compound & system & functional & remark & result \\
\hline
amorphous gallium-zinc oxide (5:1 Ga:Zn) & Ga atom (bonded to 4 O; 3.61 Å from the defect) at an O vacancy with one H 3.9 Å away (charge -1; as H on metal; the missing O was bonded to 2 Ga and 2 Zn; the metals nearest to the vacant site are Ga at 1.4 Å, Ga at 1.7 Å, Ga at 2.1 Å, Ga at 3.0 Å and Ga at 3.6 Å) & LAK on r2SCAN geometries & such values missed their lab check; a learned potential made the glass; metals trap two of the electrons; the sign means little, as η is near 1 & C_Q(⁷¹Ga) 7.2 MHz \\
amorphous indium-gallium oxide (1:5 In:Ga) & Ga atom (bonded to 4 O at 1.82 to 1.89 Å) (the highest in coupling of 4 such), defect-free, quenched sample 4 & HSE06 on r2SCAN geometries & such values missed their lab check; a learned potential made the glass & C_Q(⁷¹Ga) 17.5 MHz \\
amorphous In-Ga oxide (In:Ga = 1:2) & Ga atom (bonded to 4 O; 3.34 Å from the defect) at an O vacancy with two H 3.5 and 4.1 Å away (charge 0; as two H on metals; the missing O was bonded to 1 In and 2 Ga; the metals nearest to the vacant site are Ga at 2.0 Å, In at 2.0 Å, Ga at 2.3 Å, In at 3.0 Å and In at 3.5 Å) & r2SCAN & such values missed their lab check; a learned potential made the glass & C_Q(⁷¹Ga) -13.1 MHz; EFG asymmetry parameter η 0.88 \\
non-crystalline In–Ga–Zn oxide with [In]:[Ga]:[Zn] = 1:4:1 & Ga atom (with a share of the trapped electrons; neighbours O at 1.87, 1.89 and 1.90 Å; nearest metal Ga at 2.59 Å; 1.54 Å from the defect) at an O vacancy (charge 0; the missing O was bonded to 2 Ga and 1 Zn; nearest metals Ga at 1.5 Å, Ga at 1.6 Å, Zn at 2.2 Å, Zn at 3.6 Å and Zn at 3.6 Å) & LAK on r2SCAN geometries & such values missed their lab check; a learned potential made the glass & C_Q(⁷¹Ga) 19.8 MHz; EFG asymmetry parameter η 0.69 \\
amorphous gallium-zinc oxide (2:1 Ga:Zn) & Ga atom (bonded to 4 O at 1.80 to 1.89 Å), defect-free, quenched sample 4 & HSE06 on r2SCAN geometries & such values missed their lab check; a learned potential made the glass; the sign means little, as η is near 1 & C_Q(⁷¹Ga) -13.7 MHz \\
a-Ga$_{2}$O$_{3}$ & Ga atom (with a share of the trapped electrons; neighbours O at 1.88, 2.01, 2.04 and 2.34 Å; nearest metal Ga at 2.64 Å; 1.67 Å from the defect) at an O vacancy (charge 0; the missing O was bonded to 3 Ga; nearest metals Ga at 1.7 Å, Ga at 1.7 Å, Ga at 2.1 Å, Ga at 3.1 Å and Ga at 3.2 Å) & r2SCAN & such values missed their lab check; a learned potential made the glass & C_Q(⁷¹Ga) -26.3 MHz; EFG asymmetry parameter η 0.20 \\